Simulation summary

With DFT-HSE06, we obtain for Gd3O6Sc (Ia-3) a magnetic moment of 0.00 μ_B/atom. With DFT-r2SCAN, we obtain for Ti2NbB4 (Imm2) a magnetic moment of 0.00 μ_B/atom. Calculations on O4SnZr (P2/c) with DFT-r2SCAN yield a shear modulus of 79 GPa and a Young's modulus of 208 GPa. Calculations on the (111) facet of BiLaSn (P4/nmm) with r²SCAN+rVV10 yield a surface energy γ of 0.65 J/m2.